DFT results

Cr2Lu2O7 (I4_1/a, No. 88), transition: Curie; r²SCAN+U fit to orders; mean-field estimate of the Curie point from J_ij fitted to spin-configuration energies: 270 K; Weiss temperature θ from a fit to spin-configuration energies: 270 K; magnon bandwidth W from a fit to the energies of magnetic configurations: 95 meV; magnon stiffness by total-energy mapping analysis: 172 meV Å²
La2MoO6 (I-42m); r²SCAN; D_calc: 5.23 g/cm^3; ΔE vs. competing phases: 84 meV/atom; E_coh: 6.49 eV/atom
MgGd2SiO6 (P2_1/c, No. 14); r²SCAN; magnetic moment: 0.00 μ_B/atom
In8NiZr2 (P4/mmm, No. 123), without spin polarization; r²SCAN; G: 26 GPa; Young's modulus (Y): 72 GPa